Computed values

When Ca3MgZn2N2P2 (space group #6) is calculated with DD-r2SCANH, the calculated smallest direct gap is 1.980 eV and the median energy of the optical transitions is 5.049 eV.